DFT results

rhombohedral KHTe (R3m) by r²SCAN+rVV10 -> ΔHf -0.6 eV atom⁻¹
orthorhombic BaNiSi2 (Cmcm) by r2SCAN -> ΔHf -0.4 eV atom⁻¹
hexagonal Mo2CBi2 (P6_3/mmc) by r2SCAN -> ΔHf 0.1 eV atom⁻¹
tetragonal BaAu (I4_1/amd) by PBE -> ΔHf -0.7 eV atom⁻¹
Gd2CBr2 (P-3m1) by r²SCAN+rVV10 -> ΔHf -1.5 eV atom⁻¹
triclinic Mg2B2O5 by r2SCAN -> ΔHf -2.9 eV atom⁻¹
orthorhombic La2(CN2)NCl (Cmmm) by r2SCAN -> ΔHf -1.6 eV atom⁻¹
hexagonal ThZn2 (P6/mmm) by PBE -> ΔHf -0.3 eV atom⁻¹
monoclinic HgTi(AsO4)2 (C2/m) by r²SCAN+rVV10 -> ΔHf -1.7 eV atom⁻¹
rhombohedral Li2ZrMoO6 (R3) by r²SCAN+rVV10 -> ΔHf -2.7 eV atom⁻¹
cubic ScIrSb (F-43m) by r2SCAN -> ΔHf -1.0 eV atom⁻¹
antiperovskite Ca3PbO by PBEsol -> ΔHf -1.6 eV atom⁻¹
CaZrO3 (R-3) by r²SCAN+rVV10 -> ΔHf -3.6 eV atom⁻¹; vs experiment: CaZrO3 (Pnma): formation enthalpy = -1765.2 kJ/mol, or -3.6591 eV/atom (298 K)
monoclinic Nb3NiSi3 (C2/m) by r2SCAN -> ΔHf -0.7 eV atom⁻¹
Ba2CuNiN2 (P21/m), no spin by r2SCAN -> ΔHf -0.5 eV atom⁻¹
Ra2BaTiO5 (P4/mmm) by r2SCAN -> ΔHf -3.0 eV atom⁻¹
cubic PtBe (Pm-3m) by r2SCAN -> ΔHf -0.8 eV atom⁻¹
cubic LiLu2Os (Fm-3m), ISPIN = 1 by r²SCAN+rVV10 -> ΔHf -0.3 eV atom⁻¹
TlInCl6 (P312) by r²SCAN+rVV10 -> ΔHf -1.2 eV atom⁻¹
layered LiRhO2 (R-3m) by r2SCAN -> ΔHf -1.4 eV atom⁻¹
CaNi4In (F-43m) by r2SCAN -> ΔHf -0.2 eV atom⁻¹
triclinic B4O5S (P-1) by r²SCAN+rVV10 -> ΔHf -2.2 eV atom⁻¹
hexagonal LiIO3 by r²SCAN+rVV10 -> ΔHf -1.1 eV atom⁻¹; vs experiment: formation enthalpy = -120.31 kcal/mol (298 K)
BaAgSeF (Cmme) by r2SCAN -> ΔHf -2.3 eV atom⁻¹
hexagonal Ir3Zn (P6_3/mmc) by r2SCAN -> ΔHf 0.1 eV atom⁻¹
ErCr4Al8 (I4/mmm) by r2SCAN -> ΔHf -0.3 eV atom⁻¹
orthorhombic TlCu4Se3 (Pnnm) by r2SCAN -> ΔHf -0.2 eV atom⁻¹
ThS (Fm-3m) by PBE -> ΔHf -1.9 eV atom⁻¹; vs experiment: formation enthalpy = -418.7 kJ/mol (face-centred cubic)
antiperovskite Ca3SnO by PBE -> ΔHf -1.6 eV atom⁻¹
TiOs2Be2 (I4/mmm) by r2SCAN -> ΔHf -0.3 eV atom⁻¹
tetragonal Zr2SnH3 (P4/nmm) by r2SCAN -> ΔHf -0.5 eV atom⁻¹
orthorhombic RbGeON (Pca2_1), ISPIN = 1 by HSE06+D3 -> ΔHf -1.1 eV atom⁻¹